MnAl2B2 in P4/mbm was studied in DFT-HSE06, where its total magnetic moment per atom equals 0.53 μB/atom.